First-principles data

Crystal	Symmetry	Theory	Result
YbPb	No. 123	r2SCAN meta-GGA	11 component of the elastic stiffness tensor in Voigt notation 78.7 GPa; 12 component of the elastic stiffness tensor in Voigt notation 25.3 GPa; 13 component of the elastic stiffness tensor in Voigt notation 30.6 GPa; 33 component of the elastic stiffness tensor in Voigt notation 82.7 GPa; 44 component of the elastic stiffness tensor in Voigt notation 22.2 GPa; 66 component of the elastic stiffness tensor in Voigt notation 18.8 GPa
CrV2O4	No. 88	r²SCAN+U	16 component of the elastic stiffness tensor in Voigt notation 2.0 GPa
Mn2Pd6Au	No. 69	r2SCAN meta-GGA	11 component of the elastic stiffness tensor in Voigt notation 197 GPa; 12 component of the elastic stiffness tensor in Voigt notation 149 GPa; 13 component of the elastic stiffness tensor in Voigt notation 123 GPa; 22 component of the elastic stiffness tensor in Voigt notation 197 GPa; 23 component of the elastic stiffness tensor in Voigt notation 152 GPa; 33 component of the elastic stiffness tensor in Voigt notation 200 GPa
WCoIr2	Cmcm	r2SCAN meta-GGA	11 component of the elastic stiffness tensor in Voigt notation 620 GPa; 12 component of the elastic stiffness tensor in Voigt notation 174 GPa; 13 component of the elastic stiffness tensor in Voigt notation 163 GPa; 22 component of the elastic stiffness tensor in Voigt notation 526 GPa; 23 component of the elastic stiffness tensor in Voigt notation 223 GPa; 33 component of the elastic stiffness tensor in Voigt notation 595 GPa